DFT results

CoF6Zr (R-3m, rhombohedral) by r2SCAN+U → theoretical density 3.32 g/cm^3
H6IrMgTl (P312, trigonal) by r2SCAN meta-GGA → occupation n_1s per H atom 1.3, occupied H 1s band centre relative to the VBM -3.18 eV
O8Sr6Zr (Fm-3m, cubic) by r2SCAN shifted to the HSE06 gap → static index of refraction (electronic only) 1.81, ion-clamped dielectric constant 3.29, index of refraction at 589 nm 1.85, νd 37, threshold energy for direct absorption of 1 per micrometer 5.33 eV, theoretical absorption onset relative to the band gap 0.03 eV
NbOSc3 (Pm-3m, cubic) by r2SCAN meta-GGA → interband ε2 at 0.5 eV 59, interband ε2 at 0.75 eV 28, interband ε2 at 1 eV 26, interband ε2 at 1.25 eV 20, interband ε2 at 1.5 eV 21, interband ε2 at 2 eV 17
ordered Sc3In0.5Ga0.5 (P4/mmm, tetragonal) by r2SCAN meta-GGA → electric field gradient Vzz at In 0.60 ×10²¹ V/m², In quadrupolar asymmetry parameter ηQ 0.00, magnitude of e²qQ/h at the In site 11.2 MHz, highest zero-field quadrupole resonance frequency of the In nuclei 1.87 MHz, electric field gradient Vzz at Ga -0.48 ×10²¹ V/m², Ga quadrupolar asymmetry parameter ηQ 0.00
Ba4P2Se (I4_1/amd, tetragonal) by HSE06 hybrid DFT → theoretical minimum direct band gap 1.39 eV, theoretical electronic band gap Eg with SOC included 1.38 eV
Ba2HoSbO6 (Fm-3m) by r2SCAN meta-GGA → occupation n_5p per Ba atom 5.9, occupied Ba 5p band centre relative to the VBM -10.61 eV, occupation n_5d per Ho atom 1.4, occupied Ho 5d band centre relative to the VBM -2.49 eV, occupation n_5s per Sb atom 0.7, occupied Sb 5s band centre relative to the VBM -7.26 eV
Ga2Ir3W (P4/mmm, tetragonal) by r2SCAN meta-GGA → ΔHf -0.39 eV atom⁻¹
C8H6BrN3O2 (P-1, triclinic) by r2SCAN+rVV10 shifted to the HSE06 gap → threshold energy for direct absorption of 1 per micrometer 3.98 eV, theoretical absorption onset relative to the band gap 0.22 eV, threshold energy for direct absorption of 10 per micrometer 4.15 eV, absorption coefficient at 589 nm from direct transitions 0.00 per μm, limiting efficiency of a 0.5-micrometre-thick solar cell based on the direct absorption spectrum 0.0 %
VNi3Pt12 (P4/mmm) by r2SCAN meta-GGA → V 3d partial density of states at the Fermi level per eV per V atom 1.33, Ni 3d partial density of states at the Fermi level per eV per Ni atom 1.58, Pt 5d partial density of states at the Fermi level per eV per Pt atom 0.95
CuHfIrZr (F-43m, cubic) by r2SCAN meta-GGA → CIELAB lightness L* 72, CIELAB a* 5, b* coordinate in CIELAB colour space 18, CIELAB chroma C* 18
Au3Mg4Pt (P4/mmm, tetragonal) by r2SCAN meta-GGA → shear modulus G 31.1 GPa, tensile modulus 84.6 GPa, negative ratio of transverse to axial strain 0.36, theoretical density 10.8 g/cm^3, bulk modulus B 101 GPa, universal anisotropy index A^U 5.1
Co7Na4O14 (P-6, hexagonal) by HSE06 hybrid DFT → theoretical energy gap 2.37 eV
SSc2Si (Cmcm, orthorhombic) by r2SCAN meta-GGA → electric field gradient Vzz at Si -2.76 ×10²¹ V/m², Si quadrupolar asymmetry parameter ηQ 0.15, electric field gradient Vzz at S -1.28 ×10²¹ V/m², S quadrupolar asymmetry parameter ηQ 0.33, magnitude of e²qQ/h at the S site 2.14 MHz, highest zero-field quadrupole resonance frequency of the S nuclei 1.09 MHz
CaLaPtSi3 (Fmmm) by r2SCAN meta-GGA → Ca 3d partial density of states at the Fermi level per eV per Ca atom 0.16, La 5d partial density of states at the Fermi level per eV per La atom 0.29, La 4f partial density of states at the Fermi level per eV per La atom 0.047, Pt 5d partial density of states at the Fermi level per eV per Pt atom 0.084, Si 3p partial density of states at the Fermi level per eV per Si atom 0.15
Gd2IrMgO6 (P2_1/c, monoclinic) by r2SCAN meta-GGA → average Bader volume of Gd 13.9 Å3, average Bader volume of Mg 4.4 Å3, average Bader volume of Ir 11.9 Å3, average Bader volume of O 12.1 Å3